Crystal & Symmetry & System & Method & Remark & Result \\
\hline
CoCO$_{3}$ (cobalt carbonate) & R$\bar{3}$c & - & mBJ & not the ground state & net magnetic moment μ 0.60 Bohr magnetons per atom \\
ordered InSe$_{0.75}$S$_{0.25}$ & C2/m & substitutional lead impurity at the indium site (site 4 of 4), 6.25% Pb & PBEsol+D3 & doubtful: the moment doesn't fit the electron count, so bands are partly filled on this k-mesh & computed HOMO-LUMO gap 0.000 eV \\
YCN & C2/m & (010) surface plane, 9.3 Å film & rev-vdW-DF2 & - & ionization energy 3.16 eV \\
ferroelectric LiNbO3 & R3c & neutral Li vacancy, 40-atom cell, from the pure elements & GGA-PBE & - & E$_{form}$ 5.02 eV \\